Calculations on YCoP in #109 (no spin) with r2SCAN yield a D$_{calc}$ of 5.96 g/cm³, a cohesion energy of 5.16 eV atom⁻¹ and a density of states at the Fermi energy of 0.799 per eV per atom.
Calculations on iron orthotantalate in #13 with PBE yield a theoretical band gap of 0.90 eV.
Calculations on Ra$_{2}$PdUO$_{6}$ in #87 with r²SCAN+rVV10 yield a D$_{calc}$ of 9.17 g/cm³, a decomposition energy (negative if stable) of 2 meV per atom and a cohesion energy of 5.86 eV atom⁻¹.
Calculations on Fe$_{4}$ZrN$_{5}$ in #82 (no spin) with r2SCAN yield a heat of formation of -0.26 eV atom⁻¹.
Calculations on Sr$_{2}$BN$_{2}$Cl in #166 with G0W0 with the Bethe-Salpeter equation (from r²SCAN) (remark: estimated for the indirect exciton, with the direct one at 4.10 eV) yield a theoretical E$_{g}$^opt (G0W0+BSE) of 3.62 eV.
Calculations on KNiSe2 in R-3m with r²SCAN+rVV10 yield a Se p contribution to the DOS at the Fermi level of 69 %.
With r2SCAN, we obtain for Cs$_{2}$VAs$_{2}$ in #72 (remark: the magnetic order is undecided) a net spin moment of 0.00 Bohr magnetons per atom.
Calculations on CuBeS2 in I-42d with r2SCAN yield a D$_{calc}$ of 3.58 g/cm³, a cohesion energy of 4.07 eV atom⁻¹ and a density of states at the Fermi energy of 0.627 per eV per atom.